Calculated properties

Within PBEsol, InSbTe2 [R-3m] is found to have a volume of 30.8 Å³/atom.

Zr2MoGe2 [No. 127] was studied in rMS-RPBEl, where its volume equals 17.8 Å³/atom.

LiRhSe2 [P-3m1] (at 4 GPa) was studied in vdW-DF-cx, where its volume equals 17.1 Å³/atom.

LaLuO3 (lanthanum lutetium oxide) [No. 156] (-0.8% (11-20) biaxial strain) was studied in PET-OMat-S (machine-learned potential), where its volume equals 14.6 Å³/atom.

MoNb2Si3Ge3 [No. 5] was studied in HSE06, where its volume equals 14.8 Å³/atom.

Within SevenNet-l3i5 (machine-learned potential), Li4MnPd5 [P4/mmm] (remark: not the ground state) is found to have a volume of 13.8 Å³/atom.

CsRb2ReO4 [I-4] was studied in PBEsol, where its volume equals 21.6 Å³/atom.

CuAgCdSiSe2Te2 [No. 5] was studied in PBEsol, where its volume equals 26.1 Å³/atom.

C8H10P2 [No. 14] was studied in rVV10 (remark: doubtful: two programs disagree under rVV10), where its volume equals 10.8 Å³/atom.

Co2RuNi2Al5 [P4mm] (-3% uniaxial strain along [001]) was studied in N12, where its volume equals 11.6 Å³/atom.

Within HISS, Sc3GaO [C2/c] is found to have a volume of 17.7 Å³/atom.

CuIn2Bi [R3m] (at 3 GPa) was studied in MACE-MPA-0 (machine-learned potential), where its volume equals 24.0 Å³/atom.